{"formula": "HfSn2S4Se2", "sg": "C2/m", "case": "sheet, 1 layer", "xc": "HSE12s", "conduction band minimum below the vacuum level [eV]": 5.40}
{"formula": "NbAsTe", "sg": "C2/m", "case": "Mo substituting for Nb, 1 in 10", "xc": "GGA-PBEsol", "ΔE_sub [eV]": 1.26}